DFT results

Compound; Symmetry; System; Functional; Electronic density of states near the Fermi level (within about 0.2 eV) [states/eV per atom]; ⟨v_F⟩ [10⁵ m/s]
MgHfPtZn; F-43m; +1.5% biaxial strain in the (001) plane; LDA (VWN); 0.468; 4.256